Formula  Space group  Method  Atomic volume [Å3/atom]
BiAu₂Pd₂  P4/mbm  GGA-PBEsol  18.3
KHSeO3  P-1  r²SCAN  14.2
Al₆Cu₂AgNi  P3m1  r²SCAN  15.0
Ni₂TaSi₂  Fmmm  r²SCAN  12.7